DFT results

Task: estimate the PBE0-D3(BJ)//ωB97X-D3(BJ) result for the reactant complex of the gas-phase protolysis RhClF2 + HF → RhF3 + HCl (triplet) (remark: not checked against measurements).
Answer: 298 K enthalpy referenced to the isolated reactants -47.4 kJ mol⁻¹

Q: What does PBE0-D3(BJ)//ωB97X-D3(BJ) give for the reactant complex of the gas-phase protolysis Pt(CH3)(cod)Cl + HCl → Pt(cod)Cl2 + CH4 (singlet; cod: 1,5-cyclooctadiene) (remark: not checked against measurements)?
A: The 298 K enthalpy referenced to the isolated reactants is -33.1 kJ mol⁻¹.

Task: estimate the PW6B95-D3(BJ)//ωB97X-D3(BJ) result for an intermediate of the gas-phase protolysis Ru(Me-amd)2(CO)2 + HCl → Ru(Me-amd)Cl(CO)2 + HMe-amd (singlet, whose only reacting bonds are the old Ru-N and the new H-N; HMe-amd: N,N'-dimethylacetamidine, Me-amd: N,N'-dimethylacetamidinate) (remark: not checked against measurements).
Answer: 298 K enthalpy referenced to the isolated reactants -32.7 kJ mol⁻¹

Task: estimate the PBE0-D3(BJ)//ωB97X-D3(BJ) result for the reactant-complex minimum on the gas-phase potential energy surface for the oxidative addition RuCl2(CO)2 + CH3OH → RuH(CH3O)Cl2(CO)2 (singlet) (remark: not checked against measurements).
Answer: 298 K enthalpy referenced to the isolated reactants -116.7 kJ mol⁻¹

Q: What does r²SCAN-D4//ωB97X-D3(BJ) give for the product complex of the gas-phase protolysis Ir(MeCp)(chd) + HBr → Ir(chd)Br + MeCpH (singlet; MeCpH: 1-methylcyclopentadiene, chd: 1,3-cyclohexadiene) (remark: not checked against measurements)?
A: The 298 K enthalpy referenced to the isolated reactants is -52.1 kJ mol⁻¹.

Task: estimate the PW6B95-D3(BJ)//ωB97X-D3(BJ) result for an intermediate of the gas-phase ligand exchange Ir(Me-amd)(CO)2 + SiH3N(CH3)2 → Ir(N(CH3)2)(CO)2 + SiH3N(C(CH3)(NCH3))(CH3) (singlet, with both the old and the new bonds; Me-amd: N,N'-dimethylacetamidinate) (remark: not checked against measurements).
Answer: 298 K enthalpy referenced to the isolated reactants -7.6 kJ mol⁻¹

Task: estimate the r²SCAN-D4//ωB97X-D3(BJ) result for the product complex of the gas-phase ligand exchange Ir(CH3)3F3 + Al(CH3)3 → Ir(CH3)4F2 + Al(CH3)2F (doublet) (remark: not checked against measurements; strong spin-orbit coupling is left out).
Answer: 298 K enthalpy referenced to the isolated reactants -296.7 kJ mol⁻¹

Q: What does PW6B95-D3(BJ)//ωB97X-D3(BJ) give for the product complex of the gas-phase protolysis Ru(dmpd)2 + HI → Ru(dmpd)I + Hdmpd (singlet; Hdmpd: 2,4-dimethyl-1,3-pentadiene, dmpd: 2,4-dimethylpentadienyl) (remark: not checked against measurements)?
A: The 298 K enthalpy referenced to the isolated reactants is -99.1 kJ mol⁻¹.

Task: estimate the PW6B95-D3(BJ)//ωB97X-D3(BJ) result for the product complex of the gas-phase ligand exchange Rh(acac)(cod) + Al(CH3)2Cl → Rh(cod)Cl + Al(acac)(CH3)2 (singlet; acac: acetylacetonate, cod: 1,5-cyclooctadiene) (remark: not checked against measurements).
Answer: 298 K enthalpy referenced to the isolated reactants -159.1 kJ mol⁻¹

Q: What does PW6B95-D3(BJ)//ωB97X-D3(BJ) give for the reactant complex of the gas-phase oxidative addition RhCp + H2S → RhHCp(SH) (triplet) (remark: not checked against measurements)?
A: The 298 K enthalpy referenced to the isolated reactants is -97.5 kJ mol⁻¹.

Task: estimate the ωB97M-V//ωB97X-D3(BJ) result for the reactant complex of the gas-phase oxidative addition Ru(acac)2(CO) + SiH2Cl2 → RuH(SiHCl2)(acac)2(CO) (singlet; acac: acetylacetonate) (remark: not checked against measurements).
Answer: 298 K enthalpy referenced to the isolated reactants -56.5 kJ mol⁻¹

Task: estimate the ωB97M-V//ωB97X-D3(BJ) result for the product complex of the gas-phase ligand exchange Ir(hfac)(CO)2 + Zn(C2H5)2 → Ir(C2H5)(CO)2 + Zn(C2H5)(hfac) (singlet; hfac: hexafluoroacetylacetonate) (remark: not checked against measurements).
Answer: 298 K enthalpy referenced to the isolated reactants -56.1 kJ mol⁻¹

Task: estimate the PW6B95-D3(BJ)//ωB97X-D3(BJ) result for the post-reactive complex for AlH(CH3)2 + TiCl4 → AlH(CH3)Cl + Ti(CH3)Cl3 (ligand exchange, gas phase) (singlet) (remark: not checked against measurements).
Answer: 298 K enthalpy referenced to the isolated reactants -96.6 kJ mol⁻¹

Task: estimate the PW6B95-D3(BJ)//ωB97X-D3(BJ) result for the reactant complex of the gas-phase ligand exchange Rh(hfac)(CO)2 + BH3 → RhH(CO)2 + BH2OC(CF3)(CHC(CF3)(O)) (singlet; hfac: hexafluoroacetylacetonate) (remark: not checked against measurements).
Answer: 298 K enthalpy referenced to the isolated reactants -37.0 kJ mol⁻¹

Task: estimate the PW6B95-D3(BJ)//ωB97X-D3(BJ) result for the reactant-complex minimum on the gas-phase potential energy surface for the oxidative addition IrCl3 + CH3OH → IrH(CH3O)Cl3 (triplet) (remark: not checked against measurements; strong spin-orbit coupling is left out).
Answer: 298 K enthalpy referenced to the isolated reactants -116.0 kJ mol⁻¹

Task: estimate the PW6B95-D3(BJ)//ωB97X-D3(BJ) result for the gas-phase product complex W(N(CH3)2)Br4·HBr from the protonolysis WBr5 + HN(CH3)2 (doublet) (remark: not checked against measurements; strong spin-orbit coupling is left out).
Answer: 298 K enthalpy referenced to the isolated reactants -20.8 kJ mol⁻¹

Task: estimate the ωB97M-V//ωB97X-D3(BJ) result for the ScCl3···GeH3 pre-reaction complex for gas-phase abstraction leading to ScCl2 + GeH3Cl (doublet) (remark: not checked against measurements).
Answer: 298 K enthalpy referenced to the isolated reactants -41.6 kJ mol⁻¹

Task: estimate the ωB97M-V//ωB97X-D3(BJ) result for the reactant complex of the gas-phase reaction Ru(dmpd)2 + Si(OH)(NH2)3 → Ru(OSi(NH2)3)(dmpd) + Hdmpd (singlet; second reactant: a molecular model of a silanol on nitride; surface modeled: silicon nitride; Hdmpd: 2,4-dimethyl-1,3-pentadiene, dmpd: 2,4-dimethylpentadienyl) (remark: not checked against measurements).
Answer: 298 K enthalpy referenced to the isolated reactants -23.7 kJ mol⁻¹

Q: What does PBE0-D3(BJ)//ωB97X-D3(BJ) give for the reactant complex of the gas-phase ligand exchange Pt(CH3)2(cod) + Al(N(CH3)2)3 → Pt(N(CH3)2)(CH3)(cod) + Al(N(CH3)2)2(CH3) (singlet; cod: 1,5-cyclooctadiene) (remark: not checked against measurements)?
A: The 298 K enthalpy referenced to the isolated reactants is -34.6 kJ mol⁻¹.

Q: What does r²SCAN-D4//ωB97X-D3(BJ) give for an intermediate in the gas-phase exchange of ligands between CuI and BCl3 to give CuCl and BCl2I (singlet, with both the old and the new bonds) (remark: not checked against measurements)?
A: The 298 K enthalpy referenced to the isolated reactants is -29.7 kJ mol⁻¹.

Task: estimate the PBE0-D3(BJ)//ωB97X-D3(BJ) result for the exit-channel complex of the gas-phase protolysis Nb(N(CH3)2)5 + N2H4 ⟶ Nb(N(CH3)2)4(NH2NH) + HN(CH3)2 (singlet) (remark: not checked against measurements).
Answer: 298 K enthalpy referenced to the isolated reactants -43.2 kJ mol⁻¹

Task: estimate the ωB97M-V//ωB97X-D3(BJ) result for the PtF6·CH3C(O)OH adduct preceding gas-phase protolysis to Pt(CH3C(O)O)F5 and HF (triplet) (remark: not checked against measurements; strong spin-orbit coupling is left out).
Answer: 298 K enthalpy referenced to the isolated reactants -138.5 kJ mol⁻¹

Task: estimate the PBE0-D3(BJ)//ωB97X-D3(BJ) result for the reactant complex of the gas-phase protolysis IrCl3 + (CH3)2NNH2 → Ir(CH3N(CH3)NH)Cl2 + HCl (triplet) (remark: not checked against measurements; strong spin-orbit coupling is left out).
Answer: 298 K enthalpy referenced to the isolated reactants -177.3 kJ mol⁻¹

Q: What does r²SCAN-D4//ωB97X-D3(BJ) give for an intermediate of the gas-phase ligand exchange Co(Me-amd)2 + AlCl3 → Co(Me-amd)Cl + Al(Me-amd)Cl2 (quartet, with both the old and the new bonds; Me-amd: N,N'-dimethylacetamidinate) (remark: not checked against measurements)?
A: The 298 K enthalpy referenced to the isolated reactants is -231.0 kJ mol⁻¹.

Q: What does ωB97M-V//ωB97X-D3(BJ) give for the reactant complex of the gas-phase ligand exchange AlH(CH3CH(CH3)O)(CH3) + BH3 → AlH2(CH3CH(CH3)O) + BH2CH3 (singlet) (remark: not checked against measurements)?
A: The 298 K enthalpy referenced to the isolated reactants is -161.6 kJ mol⁻¹.

Task: estimate the PBE0-D3(BJ)//ωB97X-D3(BJ) result for the reactant complex of the gas-phase protolysis Ga(CH3)3 + (CH3)3CNH2 → Ga((CH3)3CNH)(CH3)2 + CH4 (singlet) (remark: not checked against measurements).
Answer: 298 K enthalpy referenced to the isolated reactants -80.8 kJ mol⁻¹

Q: What does PW6B95-D3(BJ)//ωB97X-D3(BJ) give for the product complex of the gas-phase abstraction MoH2(EtCp)2 + H → MoH(EtCp)2 + H2 (doublet) (remark: not checked against measurements)?
A: The 298 K enthalpy referenced to the isolated reactants is -155.1 kJ mol⁻¹.

Task: estimate the PW6B95-D3(BJ)//ωB97X-D3(BJ) (ωB97X-V for some structures) result for an intermediate of the gas-phase insertion Ru(CH3)Cp(CO)2 + SiF2 → Ru(SiF2CH3)Cp(CO)2 (singlet, with both the old and the new bonds) (remark: not checked against measurements).
Answer: 298 K enthalpy referenced to the isolated reactants 30.9 kJ mol⁻¹

Task: estimate the PBE0-D3(BJ)//ωB97X-D3(BJ) result for the product-side complex in the gas-phase protolytic ligand exchange TiHCl3 + H2 → TiH2Cl2 + HCl (singlet) (remark: not checked against measurements).
Answer: 298 K enthalpy referenced to the isolated reactants 154.6 kJ mol⁻¹

Task: estimate the ωB97M-V//ωB97X-D3(BJ) result for the product complex of the gas-phase protolysis Ni(CH2CHCH2)Cp + CH3SH → Ni(CH2CHCH2)(CH3S) + CpH (singlet) (remark: not checked against measurements).
Answer: 298 K enthalpy referenced to the isolated reactants 10.5 kJ mol⁻¹

Task: estimate the PBE0-D3(BJ)//ωB97X-D3(BJ) result for the reactant complex of the gas-phase protolysis Nb((CH3)3CN)(N(CH3)2)3 + N2H4 → Nb((CH3)3CN)(N(CH3)2)2(NH2NH) + HN(CH3)2 (singlet) (remark: not checked against measurements).
Answer: 298 K enthalpy referenced to the isolated reactants -38.2 kJ mol⁻¹

Task: estimate the PBE0-D3(BJ)//ωB97X-D3(BJ) result for the reactant complex of the gas-phase protolysis Mo(NH2)Cl4 + NH3 → Mo(NH2)2Cl3 + HCl (doublet) (remark: not checked against measurements).
Answer: 298 K enthalpy referenced to the isolated reactants -92.4 kJ mol⁻¹